Within mBEEF, the (110) facet of TaCo4Al5 (P4/mmm) (8.0 Å film) (remark: doubtful: it includes the strain energy of another functional's geometry) is found to have a γ_surf of 2.4 J/m2.
Within N12, the (100) facet of ScHfCu (P4/nmm) (4.7 Å film) is found to have an electron work function of 3.3 eV.
The (110) facet of CaSc2In3 (P4/mmm) (10.1 Å film) was studied in PBEsol, where its electron work function equals 3.6 eV.
Within PBEsol, a (001) film of SrCuSn2 (about 9 Å thick, with Ge for the outermost Sn) is found to have an average nearest-neighbour interatomic distance of 2.747 Å, a thickness between the outermost atoms of 6.887 Å and a nearest-neighbor distance between a substituted site and the rest of the film of 2.390 Å.